Task: estimate the PET-OMat-S (machine-learned potential) result for Be3MgS3Se (R3m) (remark: without LO-TO splitting).
Answer: highest zone-center phonon 612 cm-1

Q: What does HSE06 give for Al3V3N8 (R-3m)?
A: The computed band gap is 1.22 eV.

Q: What does LDA give for calcium digermanide (Cmmm)?
A: The volume is 22.2 Å³/atom.

Q: What does HSE06 give for a 2D sheet of Si$_2$AsP (under an in-plane biaxial strain of +2%)?
A: The computed smallest direct gap is 2.392 eV.

Task: estimate the PET-MAD-S 1.6 (machine-learned potential) result for tetragonal tungsten silicide (I4/mmm) (-3.6% [001] uniaxial strain, lateral dimensions fixed).
Answer: lowest optical phonon at the zone centre (negative if imaginary) 280.4 cm⁻¹

Task: estimate the r2SCAN0 result for aktashite (Hg$_3$Cu$_6$As$_4$S$_{12}$) (+3% [0001] uniaxial strain, lateral dimensions fixed).
Answer: computed band gap 2.03 eV

Task: estimate the PBE+D3(BJ) result for spinel trigermanium tetranitride (+1.5% (001) biaxial strain).
Answer: computed smallest direct gap 1.690 eV

Task: estimate the PBE result for In$_2$Sc$_2$YN$_5$ (Immm) (-0.8% (001) biaxial strain).
Answer: longest distance from N to its first shell of neighbours 2.406 Å and strain normal to the (001) plane 0.450 %

Task: estimate the PBEsol result for Al$_8$Ni$_4$Co$_3$Rh (P4/mmm) (+2.4% [001] uniaxial strain).
Answer: density of states within about 0.4 eV of the Fermi level 0.491 states/eV per atom

Q: What does EAM (force field) give for ZrTaW2Mo4 (R-3m)?
A: The bulk modulus is 242 GPa.

Task: estimate the PBE result for hexagonal Mg4MnNi (P6222, #180).
Answer: largest spin moment on one atom 3.460 μB

Q: What does PET-OMAD-S (machine-learned potential) give for CdSnAsBi (R3m)?
A: The lowest optical phonon at the zone centre (negative if imaginary) is 30.67 cm⁻¹.

Task: estimate the PBE result for Ag4InBi (P-6m2) (at 8 GPa).
Answer: density of states within about 0.2 eV of the Fermi level 0.309 states/eV per atom

Task: estimate the r2SCAN result for As$_2$GaAlN$_4$ (P3m1) (remark: without LO-TO splitting).
Answer: highest zone-center phonon 857 cm-1

Q: What does PBE give for Ba2AgSb (Fm-3m) (-1% biaxial strain in the (110) plane)?
A: The energy relative to the unstrained cell is 1.444 meV/atom and the mean in-plane stress, positive in tension is -0.601 GPa.

Task: estimate the vdW-DF-C09 result for VTa$_3$O$_{10}$ (Pm).
Answer: computed smallest direct gap 1.560 eV

Task: estimate the r2SCAN result for LaTiSi2 (Pmn21) (+1% biaxial strain in the (001) plane).
Answer: density of states within about 0.2 eV of the Fermi level 0.616 states/eV per atom

Q: What does PBE give for ZnPb$_2$SeTe$_2$ (P-3m1)?
A: The volume is 29.6 Å³/atom.

Task: estimate the r2SCAN result for WC-type niobium(III) nitride (+0.5% (0001) biaxial strain) (remark: without LO-TO splitting).
Answer: highest zone-center phonon 529 cm-1

Task: estimate the PBEsol result for Na$_6$S$_5$O (P3).
Answer: formation energy -0.89 eV/atom

Q: What does r2SCAN give for a 2D sheet of SnZrS$_2$Se$_2$ (under an in-plane biaxial strain of -0.5%)?
A: The computed smallest direct gap is 1.174 eV.

Q: What does SevenNet-0 (machine-learned potential) give for GaBNSb (R3m)?
A: The bulk modulus is 48 GPa.

Q: What does PBE give for GeSi$_3$ (P2$_1$/m) (at 4.5 GPa)?
A: The longest distance from Ge to its first shell of neighbours is 2.403 Å and the change in volume is -4.806 %.

Task: estimate the r2SCAN result for InB5N6 (Cm).
Answer: electron effective mass 0.52 m_e

Q: What does PBE+D3(BJ) give for Sn$_3$TiS$_3$Se$_5$ (P3m1) (+0.5% (0001) biaxial strain)?
A: The lattice constant a is 3.725 Å, the lattice constant c is 23.48 Å, the density is 5.267 g/cm³, the mean distance to the nearest neighbour is 2.622 Å, the shortest distance from Sn to its first shell of neighbours is 2.603 Å and the longest distance from Sn to its first shell of neighbours is 2.698 Å.

Q: What does LDA give for Ga$_{16}$Ni$_7$Ti$_6$ (Fm-3m) (at 6 GPa)?
A: The density of states within about 0.4 eV of the Fermi level is 0.438 states/eV per atom.

Q: What does PBE give for MoAl (Cmmm)?
A: The density of states within about 0.2 eV of the Fermi level is 0.590 states/eV per atom.

Task: estimate the r2SCAN+D3(BJ) result for LaBiAl2O6 (P4/nbm).
Answer: computed band gap 3.49 eV

Task: estimate the vdW-DF-C09 result for TiZrHfN$_3$ (Imm2).
Answer: volume 11.0 Å³/atom

Q: What does HSE06 give for Li7Au2N3 (R-3m)?
A: The computed band gap is 1.07 eV.

Task: estimate the r2SCAN result for Co3Pd5Ni2 (P3m1) (at 7.5 GPa).
Answer: density of states within about 0.2 eV of the Fermi level 1.090 states/eV per atom, spin polarisation near the Fermi level -69.01 % and largest spin moment on one atom 2.191 μB

Q: What does revPBE give for Al$_4$Ni$_3$Pt (P4/mmm) ((001) plane strained biaxially by +2.4%, remaining dimensions unchanged)?
A: The computed band gap is 0.00 eV.